{"formula": "TaCp(CO)3 adsorbed on Al-terminated Al3Ta(110)", "xc": "RPBE//rev-vdW-DF2", "remark": "the same calculation in rev-vdW-DF2 missed its lab check", "formation energy taking Ta(s), CH₄(g), H₂O(g) and H₂(g) as the reference states [eV]": 11.76}
{"formula": "MoI adsorbed on Si-terminated tetragonal MoSi2(112)", "xc": "rev-vdW-DF2", "remark": "this method missed its lab check", "formation energy (reference species: Mo(s), HI(g), H₂(g)) [eV]": -1.62}
{"formula": "self-trapped-hole peroxide state (q = +2) in a-In-Ga-Zn-O with In:Ga:Zn = 10:1:1", "case": "on atoms within a few Å of an O site at the top of the valence band, originally bonded to Ga at 1.89 Å, In at 2.10 Å, In at 2.25 Å, In at 2.38 Å, Fermi level at the conduction band minimum, against the perfect film", "xc": "r²SCAN", "remark": "a learned potential made the glass; not checked against measurements, and a related check on crystals missed; one site in one model; includes a lasting rearrangement of the glass", "E_f (q = +2) [eV]": 2.06}
{"formula": "C vacancy near the interface of SiO2 on 4H-SiC(1-100)", "case": "5.6 Å into the 4H-SiC from interface 1, at a site bonded to 4 Si, Fermi level at the VBM of 4H-SiC, against graphite", "xc": "HSE", "remark": "one site in one model; not checked against measurements", "E_f (q = +2) [eV]": 1.53, "E_f (q = +1) [eV]": 3.01, "E_f (q = 0) [eV]": 4.69, "E_f (q = -1) [eV]": 7.34}
{"formula": "O interstitial in 1:2:1 (In:Ga:Zn) amorphous In-Ga-Zn oxide", "case": "at a site where it rests at charge 0 as a peroxide ion, with O bonded to Ga at 1.91 Å, Ga at 2.11 Å, and O bonded to Ga at 1.95 Å, Zn at 2.03 Å, Fermi level at the conduction band minimum, against ½O2", "xc": "HISS", "remark": "a learned potential made the glass; not checked against measurements, and a related check on crystals missed; one site in one model", "E_f (q = 0) [eV]": 0.59}
{"formula": "self-trapped-hole peroxide state (q = +2) in a-In-Ga-Zn-O with In:Ga:Zn = 2:3:1", "case": "average over VBM sites, E_F at the CBM, referenced to the pristine film", "xc": "DD-PBE0", "remark": "a learned potential made the glass; not checked against measurements, and a related check on crystals missed", "E_f (q = +2) [eV]": 4.58}
{"formula": "Rh(cyclo[CCHCHCHCH])(cod) adsorbed on Rh(111)", "case": "cod: 1,5-cyclooctadiene", "xc": "optB88-vdW//rev-vdW-DF2", "remark": "the same calculation in rev-vdW-DF2 missed its lab check", "formation energy (reference species: Rh(s), CH₄(g), H₂(g)) [eV]": 10.97}
{"formula": "Ti(NH)I₃ on N/Ti-terminated TiN(100)", "xc": "r2SCAN+rVV10//rev-vdW-DF2", "remark": "the same calculation in rev-vdW-DF2 missed its lab check", "formation energy taking Ti(s), HI(g), NH₃(g) and H₂(g) as the reference states [eV]": -8.11}
{"formula": "AlCl3F adsorbed on Al/Ir-terminated IrAl(110)", "xc": "r2SCAN+rVV10//rev-vdW-DF2", "remark": "the same calculation in rev-vdW-DF2 missed its lab check; some starts fell apart, so it may be short-lived", "formation energy taking Al(s), HCl(g), HF(g) and H₂(g) as the reference states [eV]": -6.53}
{"formula": "B2 adsorbed on Ir(111)", "xc": "r2SCAN+rVV10//rev-vdW-DF2", "remark": "the same calculation in rev-vdW-DF2 missed its lab check", "formation energy relative to BH₃(g) and H₂(g) [eV]": -3.07}
{"formula": "CH₃CHC adspecies on the Si-terminated (011) surface of IrSi (cell axes b < a < c)", "xc": "rev-vdW-DF2", "remark": "this method missed its lab check", "formation energy relative to CH₄(g) and H₂(g) [eV]": 2.92}
{"formula": "H interstitial in 3:2:1 (In:Ga:Zn) amorphous In-Ga-Zn oxide", "case": "averaged over sites, Fermi level at E_C, chemical potential from ½H₂", "xc": "HISS", "remark": "a learned potential made the glass; not checked against measurements; some of its traps are shallow in r2SCAN, and may ionise in a larger cell", "E_f (q = -1) [eV]": 0.46}
{"formula": "interstitial O near the interface of HfO₂/SiO₂ on Si(001)", "case": "1.1 Å into the amorphous SiO2 from interface 1, the upper (001) face of Si against SiO2, bonded to 2 Si at charge 0, bonded to 2 Si at charge -2, Fermi level at the VBM of Si, against O2 molecules", "xc": "HISS", "remark": "one site in one model; the defect moves or rebonds away from this site; not converged with the cell's size; its depth differs with its charge; not checked against measurements", "E_f (q = -2) [eV]": -1.58}
{"formula": "Mo(cyclo[CCHCHCHCHCH])(C6H6) adsorbed on Mo/N-terminated β-Mo2N(001)", "xc": "RPBE//rev-vdW-DF2", "remark": "the same calculation in rev-vdW-DF2 missed its lab check", "formation energy (reference species: Mo(s), CH₄(g), H₂(g)) [eV]": 14.64}
{"formula": "O interstitial in 4:1:1 (In:Ga:Zn) amorphous In-Ga-Zn oxide", "case": "at a site where it rests at charge 0 as a peroxide ion, with O bonded to In at 2.21 Å, In at 2.24 Å, and O bonded to In at 2.16 Å, In at 2.19 Å, In at 2.36 Å, Fermi level at the conduction band minimum, against ½O2", "xc": "HISS", "remark": "a learned potential made the glass; not checked against measurements, and a related check on crystals missed; a single hole may be bound too weakly; one site in one model; includes a lasting rearrangement of the glass", "E_f (q = -1) [eV]": 0.05}
{"formula": "Al(N(CH3)2)(CH3) adsorbed on Mo(111)", "xc": "r2SCAN+rVV10//rev-vdW-DF2", "remark": "the same calculation in rev-vdW-DF2 missed its lab check", "formation energy taking Al(s), CH₄(g), NH₃(g) and H₂(g) as the reference states [eV]": -0.77}